Calculated properties

Compound & Symmetry & Method & Result \\
\hline
Na$_4$GaNp$_3$S$_8$ & R$\bar{3}$m & r2SCAN meta-GGA & m(Ga) 0.04 μB; m(Np) 3.52 μB \\
Mg$_4$TiNb$_3$N$_8$ & R$\bar{3}$m & r2SCAN meta-GGA & shear modulus G 160 GPa; Young's modulus 387 GPa; Poisson coefficient 0.21; mass density 5.41 g/cm3; bulk modulus B 223 GPa; A^U 0.17 \\
La3Ni7B2 & R-3m & r2SCAN meta-GGA & Ni–B nearest-neighbor distance 2.03 Å; d$_{NN}$(Ni–Ni) 2.55 Å; La–Ni nearest-neighbor distance 2.96 Å \\
V3WTe7Se & R3m & HSE06 hybrid DFT & theoretical energy gap 0.00 eV \\